With ωB97M-V//ωB97X-D3(BJ), we obtain for the gas-phase ion-pair formation e⁻ + BF3(NCMe) → BF2(NCMe)⁺ + F⁻ + e⁻ (NCMe: acetonitrile) (remark: not checked against measurements) a thermochemical threshold Eth(0 K) of 8.92 eV.